Q: What does r²SCAN give for BaCaAg2In2 (P-3m1)?
A: The Drude plasma energy ħΩ_p is 3.50 eV, the rms Fermi velocity ⟨v_F²⟩^(1/2) is 3.92 ×10⁵ m/s, the ρλ is 18.1 ×10⁻¹⁶ Ω m², the minimum plasma frequency is 1.91 eV, the largest intraband plasma frequency is 4.07 eV and the product of bulk resistivity and mean free path (ρ0λ) along the optimal axis is 14.2 ×10⁻¹⁶ Ω m².

Task: estimate the r²SCAN result for RhPt5 (C2/m).
Answer: Drude plasma energy ħΩ_p 7.22 eV, rms Fermi velocity ⟨v_F²⟩^(1/2) 4.90 ×10⁵ m/s, ρλ 5.37 ×10⁻¹⁶ Ω m², minimum plasma frequency 6.80 eV, largest intraband plasma frequency 7.56 eV and product of bulk resistivity and mean free path (ρ0λ) along the optimal axis 4.81 ×10⁻¹⁶ Ω m²

Task: estimate the r²SCAN result for La5Pd5Zn2 (C2/m).
Answer: Drude plasma energy ħΩ_p 2.76 eV, rms Fermi velocity ⟨v_F²⟩^(1/2) 3.52 ×10⁵ m/s, ρλ 24.2 ×10⁻¹⁶ Ω m², minimum plasma frequency 2.13 eV, largest intraband plasma frequency 3.27 eV and product of bulk resistivity and mean free path (ρ0λ) along the optimal axis 18.0 ×10⁻¹⁶ Ω m²

Task: estimate the r2SCAN+U result for BiMnCr2O8 (Cmmm).
Answer: Drude plasma energy ħΩ_p 1.00 eV, rms Fermi velocity ⟨v_F²⟩^(1/2) 1.62 ×10⁵ m/s, ρλ 86.3 ×10⁻¹⁶ Ω m², minimum plasma frequency 0.49 eV, largest intraband plasma frequency 1.39 eV and product of bulk resistivity and mean free path (ρ0λ) along the optimal axis 46.6 ×10⁻¹⁶ Ω m²

Q: What does r²SCAN give for TiRuB (Pbam)?
A: The Drude plasma energy ħΩ_p is 2.20 eV, the rms Fermi velocity ⟨v_F²⟩^(1/2) is 2.72 ×10⁵ m/s, the ρλ is 29.6 ×10⁻¹⁶ Ω m², the minimum plasma frequency is 1.16 eV, the largest intraband plasma frequency is 3.09 eV and the product of bulk resistivity and mean free path (ρ0λ) along the optimal axis is 15.7 ×10⁻¹⁶ Ω m².

Q: What does r²SCAN give for La2Cu4ZnGa3 (P-4m2)?
A: The Drude plasma energy ħΩ_p is 4.21 eV, the rms Fermi velocity ⟨v_F²⟩^(1/2) is 4.20 ×10⁵ m/s, the ρλ is 13.2 ×10⁻¹⁶ Ω m², the minimum plasma frequency is 3.36 eV, the largest intraband plasma frequency is 4.58 eV and the product of bulk resistivity and mean free path (ρ0λ) along the optimal axis is 11.2 ×10⁻¹⁶ Ω m².

Task: estimate the r²SCAN result for Sr2Zn3InSn4 (P-4m2).
Answer: Drude plasma energy ħΩ_p 4.40 eV, rms Fermi velocity ⟨v_F²⟩^(1/2) 10.1 ×10⁵ m/s, ρλ 29.1 ×10⁻¹⁶ Ω m², minimum plasma frequency 1.06 eV, largest intraband plasma frequency 5.33 eV and product of bulk resistivity and mean free path (ρ0λ) along the optimal axis 20.2 ×10⁻¹⁶ Ω m²

Q: What does r²SCAN give for CoNiRh2 (P4/mmm)?
A: The Drude plasma energy ħΩ_p is 6.75 eV, the rms Fermi velocity ⟨v_F²⟩^(1/2) is 5.32 ×10⁵ m/s, the ρλ is 6.58 ×10⁻¹⁶ Ω m², the minimum plasma frequency is 6.73 eV, the largest intraband plasma frequency is 6.79 eV and the product of bulk resistivity and mean free path (ρ0λ) along the optimal axis is 6.45 ×10⁻¹⁶ Ω m².

Q: What does r²SCAN give for Sc4GaS2 (Cmcm)?
A: The Drude plasma energy ħΩ_p is 2.43 eV, the rms Fermi velocity ⟨v_F²⟩^(1/2) is 2.63 ×10⁵ m/s, the ρλ is 23.0 ×10⁻¹⁶ Ω m², the minimum plasma frequency is 1.71 eV, the largest intraband plasma frequency is 2.97 eV and the product of bulk resistivity and mean free path (ρ0λ) along the optimal axis is 15.9 ×10⁻¹⁶ Ω m².

Task: estimate the r²SCAN result for Y4RhIr (C2/c).
Answer: Drude plasma energy ħΩ_p 2.14 eV, rms Fermi velocity ⟨v_F²⟩^(1/2) 2.18 ×10⁵ m/s, ρλ 26.0 ×10⁻¹⁶ Ω m², minimum plasma frequency 1.65 eV, largest intraband plasma frequency 2.69 eV and product of bulk resistivity and mean free path (ρ0λ) along the optimal axis 18.1 ×10⁻¹⁶ Ω m²

Q: What does r²SCAN give for Mn2VSn (Fm-3m)?
A: The Drude plasma energy ħΩ_p is 2.90 eV, the rms Fermi velocity ⟨v_F²⟩^(1/2) is 5.32 ×10⁵ m/s, the ρλ is 32.4 ×10⁻¹⁶ Ω m² and the spin polarization of the current is 98 %.

Q: What does r²SCAN give for YSc2Ag2 (P4/mbm)?
A: The Drude plasma energy ħΩ_p is 2.46 eV, the rms Fermi velocity ⟨v_F²⟩^(1/2) is 2.32 ×10⁵ m/s, the ρλ is 20.7 ×10⁻¹⁶ Ω m², the minimum plasma frequency is 2.29 eV, the largest intraband plasma frequency is 2.78 eV and the product of bulk resistivity and mean free path (ρ0λ) along the optimal axis is 18.3 ×10⁻¹⁶ Ω m².

Task: estimate the r2SCAN+rVV10 result for FeTaSe3 (P21/m).
Answer: Drude plasma energy ħΩ_p 0.61 eV, rms Fermi velocity ⟨v_F²⟩^(1/2) 1.93 ×10⁵ m/s, ρλ 291 ×10⁻¹⁶ Ω m², minimum plasma frequency 0.26 eV, largest intraband plasma frequency 0.86 eV and product of bulk resistivity and mean free path (ρ0λ) along the optimal axis 162 ×10⁻¹⁶ Ω m²

Task: estimate the r²SCAN result for MgZr (P4/nmm).
Answer: Drude plasma energy ħΩ_p 4.24 eV, rms Fermi velocity ⟨v_F²⟩^(1/2) 5.22 ×10⁵ m/s, ρλ 15.8 ×10⁻¹⁶ Ω m², minimum plasma frequency 3.41 eV, largest intraband plasma frequency 4.60 eV and product of bulk resistivity and mean free path (ρ0λ) along the optimal axis 13.3 ×10⁻¹⁶ Ω m²

Task: estimate the r²SCAN result for Co2N (Cmmm).
Answer: Drude plasma energy ħΩ_p 0.93 eV, rms Fermi velocity ⟨v_F²⟩^(1/2) 1.17 ×10⁵ m/s, ρλ 75.2 ×10⁻¹⁶ Ω m², minimum plasma frequency 0.80 eV, largest intraband plasma frequency 1.03 eV and product of bulk resistivity and mean free path (ρ0λ) along the optimal axis 65.0 ×10⁻¹⁶ Ω m²

Task: estimate the r²SCAN result for CaPtGe2 (Cmcm).
Answer: Drude plasma energy ħΩ_p 3.75 eV, rms Fermi velocity ⟨v_F²⟩^(1/2) 5.72 ×10⁵ m/s, ρλ 22.5 ×10⁻¹⁶ Ω m², minimum plasma frequency 2.97 eV, largest intraband plasma frequency 4.58 eV and product of bulk resistivity and mean free path (ρ0λ) along the optimal axis 16.1 ×10⁻¹⁶ Ω m²

Task: estimate the r²SCAN result for Ti3Ni2Rh2 (C2/m).
Answer: Drude plasma energy ħΩ_p 2.80 eV, rms Fermi velocity ⟨v_F²⟩^(1/2) 2.38 ×10⁵ m/s, ρλ 16.3 ×10⁻¹⁶ Ω m², minimum plasma frequency 2.46 eV, largest intraband plasma frequency 3.21 eV and product of bulk resistivity and mean free path (ρ0λ) along the optimal axis 12.9 ×10⁻¹⁶ Ω m²

Task: estimate the r²SCAN result for BaAgIn2 (R3m).
Answer: Drude plasma energy ħΩ_p 4.21 eV, rms Fermi velocity ⟨v_F²⟩^(1/2) 7.01 ×10⁵ m/s, ρλ 21.1 ×10⁻¹⁶ Ω m², minimum plasma frequency 3.11 eV, largest intraband plasma frequency 4.66 eV and product of bulk resistivity and mean free path (ρ0λ) along the optimal axis 18.6 ×10⁻¹⁶ Ω m²

Task: estimate the r²SCAN result for Ca3Ag (Pnma).
Answer: Drude plasma energy ħΩ_p 3.15 eV, rms Fermi velocity ⟨v_F²⟩^(1/2) 3.76 ×10⁵ m/s, ρλ 20.0 ×10⁻¹⁶ Ω m², minimum plasma frequency 3.04 eV, largest intraband plasma frequency 3.36 eV and product of bulk resistivity and mean free path (ρ0λ) along the optimal axis 17.8 ×10⁻¹⁶ Ω m²

Q: What does r²SCAN give for AgAuIn (P4/nmm)?
A: The Drude plasma energy ħΩ_p is 8.10 eV, the rms Fermi velocity ⟨v_F²⟩^(1/2) is 12.5 ×10⁵ m/s, the ρλ is 9.70 ×10⁻¹⁶ Ω m², the minimum plasma frequency is 6.80 eV, the largest intraband plasma frequency is 8.68 eV and the product of bulk resistivity and mean free path (ρ0λ) along the optimal axis is 8.52 ×10⁻¹⁶ Ω m².

Q: What does r²SCAN give for Sc2Ti3TaN6 (C2/m)?
A: The Drude plasma energy ħΩ_p is 5.23 eV, the rms Fermi velocity ⟨v_F²⟩^(1/2) is 5.87 ×10⁵ m/s, the ρλ is 11.1 ×10⁻¹⁶ Ω m², the minimum plasma frequency is 4.40 eV, the largest intraband plasma frequency is 5.97 eV and the product of bulk resistivity and mean free path (ρ0λ) along the optimal axis is 8.63 ×10⁻¹⁶ Ω m².

Task: estimate the r²SCAN result for ThGeN (P21/m).
Answer: Drude plasma energy ħΩ_p 3.54 eV, rms Fermi velocity ⟨v_F²⟩^(1/2) 5.24 ×10⁵ m/s, ρλ 23.2 ×10⁻¹⁶ Ω m², minimum plasma frequency 1.90 eV, largest intraband plasma frequency 4.90 eV and product of bulk resistivity and mean free path (ρ0λ) along the optimal axis 12.6 ×10⁻¹⁶ Ω m²

Q: What does r²SCAN give for La5Rh2Pt2 (Cmce)?
A: The Drude plasma energy ħΩ_p is 2.15 eV, the rms Fermi velocity ⟨v_F²⟩^(1/2) is 2.98 ×10⁵ m/s, the ρλ is 34.0 ×10⁻¹⁶ Ω m², the minimum plasma frequency is 1.63 eV, the largest intraband plasma frequency is 2.54 eV and the product of bulk resistivity and mean free path (ρ0λ) along the optimal axis is 26.3 ×10⁻¹⁶ Ω m².

Task: estimate the r²SCAN result for LaTiIr2Zn (I-4m2).
Answer: Drude plasma energy ħΩ_p 3.22 eV, rms Fermi velocity ⟨v_F²⟩^(1/2) 4.09 ×10⁵ m/s, ρλ 20.3 ×10⁻¹⁶ Ω m², minimum plasma frequency 3.12 eV, largest intraband plasma frequency 3.26 eV and product of bulk resistivity and mean free path (ρ0λ) along the optimal axis 19.8 ×10⁻¹⁶ Ω m²